* ZrMnGe(010) surface (Pnma, orthorhombic), 3.7 Å thin film: PBEsol surface energy 2.2 J/m²
* W2Co2Cu3Ni (Fmmm, orthorhombic): AM05 (remark: doubtful: it includes the strain energy of another functional's geometry) formation energy 0.3 eV per atom
* Y2Ir3Zn (R-3m, rhombohedral), Rh dopant on an Ir site, site fraction 1/12: r2SCAN+rVV10 substitution energy 0.0 eV
* NaInTiF6 (P312, trigonal), O dopant on a F site, site fraction 1/18: SevenNet-0 (machine-learned potential) substitution energy 1.2 eV